Within HSE06-D3(BJ)//r2SCAN+rVV10, the reaction SiHCl3(g) + H* → SiHCl2* + HCl(g) (exchange with a surface group; the two bonds swap partners) at a surface Si atom on H-terminated Si(111) (computational cell spanning 1.15 nm^2) (remark: its k-points omit Γ, so the gap may be too wide) is found to have an energy of the slab's lowest unoccupied state relative to the vacuum level after reaction and removal of any gas-phase product of -3.84 eV.